Computed values

formula & space group & theory & C$_{44}$ [GPa] & Poisson's ratio (Voigt–Reuss–Hill average) & polycrystalline longitudinal sound velocity [km/s] & transverse acoustic velocity v$_{T}$ in polycrystalline form [km/s] & θ$_{D}$ from elastic constants [K] & expt. \\
\hline
Cu$_{3}$AsS$_{4}$ & I$\bar{4}$2m, tetragonal & PET-OMAD-S (machine-learned potential) & 41.65 & 0.343 & 5.122 & 2.503 & 320.7 & Cu3AsS4 (phase not stated): longitudinal speed of sound = 5.5 km/s (298 K, ultrasound), transverse speed of sound = 3.3 km/s (298 K, ultrasound) \\
Ni2CrTaO6 & R3 & PET-OMat-S (machine-learned potential) & 107.7 & 0.283 & 6.706 & 3.689 & 556.2 & - \\
BaSrCa$_{2}$S$_{8}$ & P422, tetragonal & SevenNet-l3i5 (machine-learned potential) & 20.33 & 0.281 & 4.646 & 2.565 & 296.5 & - \\
ScRh4Ga3 & R-3m & MACE-MPA-0 (machine-learned potential) & 59.15 & 0.338 & 5.316 & 2.633 & 360.3 & - \\
BaMoSe$_{4}$ & I4$_{1}$/a, tetragonal & PET-MAD-S 1.6 (machine-learned potential) & 10.52 & 0.385 & 2.821 & 1.218 & 128.8 & - \\
RuCo$_{3}$Ge$_{3}$Si & R3, rhombohedral & PET-OMat-S (machine-learned potential) & 69.71 & 0.303 & 5.466 & 2.906 & 414.3 & - \\
CaMgGa$_{2}$Al & I$\bar{4}$m2, tetragonal & MACE-MPA-0 (machine-learned potential) & 31.09 & 0.253 & 4.943 & 2.842 & 338.4 & - \\
W$_{3}$TiC$_{2}$Ge$_{2}$ & P3m1, trigonal & PET-MAD-S 1.6 (machine-learned potential) & 121.8 & 0.296 & 4.999 & 2.690 & 379.0 & - \\